Calculated properties

crystal, space group, method, remark, formation enthalpy [eV atom⁻¹], measured
AsO6SbSr, "P312, no. 149", optPBE-vdW, -, -2.0, -
GeSi2, "P3m1, no. 156", r2SCAN, -, 0.0, -
ordered LiCdP0.5Sb0.5, "R3m, no. 160", PBEsol, -, -0.4, -
Ba2O5SiSr, "I4/mcm, no. 140", PBEsol, -, -2.9, -
HgKNaTe2, "I-4m2, no. 119", vdW-DF3-opt1, -, -0.7, -
ordered Zr0.5Ti0.5AgCuIn, "P-4m2, no. 115", LDA, -, -0.1, -
B2MgO6Si, "R-3, no. 148", vdW-DF-cx, doubtful: it includes the strain energy of another functional's geometry, -2.8, -
Cl2FNa, "P4/mmm, no. 123", PBEsol, -, -1.3, -
CdKLiS2, "P3m1, no. 156", PBEsol, -, -1.1, -
ordered K0.5Na0.5CsSe, "P4mm, no. 99", r2SCAN, -, -1.1, -
IrNiP2Sr, "I-4m2, no. 119", MACE-MPA-0 (machine-learned potential), -, -0.8, -
CSi5Sn2, "Cmm2, no. 35", PBEsol, -, 0.3, -
Au2MoTa, "Pmmm, no. 47", MS2, doubtful: it includes the strain energy of another functional's geometry, 0.1, -
NbPt2Zn3, "P4/mmm, no. 123", r2SCAN+rVV10, -, -0.4, -
ordered Mg0.2Cd0.8Se0.2Te0.8, "Imm2, no. 44", PBEsol, -, -0.5, -
Mo2Si4TaV, "Pmm2, no. 25", PBEsol, -, -0.3, -
ordered AlTe0.5Se0.5, "P-6m2, no. 187", PET-OMAD-S+D3(BJ) (machine-learned potential), -, -0.4, -
AgAlGa2La, "I-4m2, no. 119", r2SCAN, -, -0.6, -
YLaSi2, Amm2, TM, -, -0.9, -
CrTa2Ti, "P4/mmm, no. 123", RPA@r2SCAN, -, 0.1, -
CuInSe2, "P3m1, no. 156", r2SCAN, -, -0.5, CuInSe2 (I-42d): formation enthalpy = -200 kJ/mol
AlAuS4Sn, "I-4, no. 82", r2SCAN, -, -0.6, -
InSc3SeTe5, R3m, vdW-DF2, -, -1.0, -
ReW2, "Cmmm, no. 65", PET-OMat-S (machine-learned potential), -, 0.1, -